Simulation summary

Task: estimate the DFT (PBEsol) result for a (11-20)-oriented ZrNbN2 surface (No. 187) (6.1 Å film).
Answer: density of states within about 0.2 eV of the Fermi level 0.537 states/eV per atom